Calculated properties

Compound, Symmetry, Case, Method, Remark, DOS near EF (about ±0.2 eV) [states/eV per atom]
Hf5TiN5(100) surface, C2/m, 4.7 Å thick layer, HSEsol, -, 0.422
AuIn, -, "(001) thin film, ≈13-Å-thick layer", PBEsol, doubtful, 0.367
YbPb, P4/mmm, "(110) surface, 7.5 Å film", r2SCAN, doubtful, 2.380
In2BiTe(001) surface, Cmcm, 15.3 Å thick layer, HSE06, -, 0.196
AuO(001) surface, C2/c, 10.2 Å thick layer, r2SCAN, -, 0.700
Ca4Mg5Sc, P4/mmm, "(110) surface, 10.7 Å film", r2SCAN, -, 0.871
Ta2Nb5, R-3m, -, mBEEF, -, 1.438
Nb4B2SnS(11-20) surface, P-6m2, 6.6 Å thick layer, r2SCAN+SOC, -, 0.593